First-principles data

r2SCAN+D3(BJ) gives a sheet of LaHCl2 (R3m) (3 layers) an energy of cleavage of 0.22 J/m².
r2SCAN+D3(BJ)-ATM gives a sheet of Ca2HgBr6 (C2/m) (1 layer) an energy of cleavage of 0.15 J/m².